compound & space group & method & me* along b [m_e] & electron m* (∥ c) [m_e] & me* along a [m_e] \\
\hline
CdF₂·H₂O & Cmc2₁, orthorhombic & r2SCAN+rVV10 & 0.39 & 0.42 & 0.48 \\